DFT results

DFT (r2SCAN) gives the Zn_i defect in monoclinic BaCu10P4 (C2/m) a Zn-induced change in net cell magnetic moment (one atom added) of 0.00 μ_B. DFT (r2SCAN) predicts that HfTi3N4 (Pm-3m) has a volume per atom of 10 A^3/atom.